Computed values

Zr6WIr5 (Immm) by r²SCAN → states at Fermi level with spin-orbit coupling 0.82 per eV per atom, cohesive energy with spin-orbit coupling 6.82 eV/atom
MnH2P2O7 (C2/c) by r2SCAN+U → elastic constant (C46) 6.3 GPa
Ca2BiIrO8 (Cmmm) by r²SCAN → field gradient Vzz (Ca) -1.22 ×10²¹ V/m², field gradient's asymmetry (Ca) 0.77, quadrupole coupling size (Ca) 1.21 MHz, highest NQR line (Ca) 0.243 MHz, field gradient Vzz (Bi) 57.1 ×10²¹ V/m², field gradient's asymmetry (Bi) 0.94
KNaBe2F6 (C2/c) by r²SCAN → bulk modulus 45 GPa
LiSm2FeO6 (R-3) by r2SCAN+U → energy of formation -2.73 eV per atom
stannite-type SnMgCu₂S₄ by r²SCAN → nearest neighbours (Cu–S) 2.31 Å, nearest neighbours (Sn–S) 2.43 Å, nearest neighbours (Mg–S) 2.45 Å
Ni₄Hf₃Ge₂Si₂ (Immm) by r²SCAN (remark: metallic, and in good metals electrons carry most of the heat) → bulk over shear modulus 1.61, longitudinal sound speed 5.65 km/s, transverse sound speed 3.29 km/s, mean sound speed 3.65 km/s, Debye temperature 449 K, minimum lattice thermal conductivity 1.2 W/(m K)
Zr5Al2Te2 (Cmce) by r²SCAN → energy of formation -0.76 eV per atom